Formula, Space group, Case, Method, Volume per atom [Å3/atom]
MnInF₃, No. 198, -, r²SCAN+U, 16
La₅YGe₄, No. 146, -, r2SCAN meta-GGA, 30
SnIrTeSe₆, No. 12, -, r²SCAN+rVV10, 25
Zr4IrSi4, C2/m, -, r2SCAN meta-GGA, 17
Lu₃CuO₅, No. 11, -, r2SCAN meta-GGA, 14
ScSiBi₄, No. 2, -, r²SCAN+rVV10, 30
BeCN₂, No. 14, -, r2SCAN meta-GGA, 8
CoGa₂VTe₆, No. 164, -, HSE06+D3, 26
Li₄Ba₄MgB₃₀, No. 83, -, r2SCAN meta-GGA, 10
BaMn3S4, P21/m, -, r2SCAN meta-GGA, 21
Ta₄Zn₃, No. 62, non-spin-polarized, r2SCAN meta-GGA, 16
MnNi₃Al₂, No. 123, -, r2SCAN meta-GGA, 12